Simulation summary

Bi1 Sb1 Te3 (space group P2/m, monoclinic), Au_i defect, an ordered alloy by DD-RSH-CAM -> shortest Au–Te bond length, q = +1 2.62 angstrom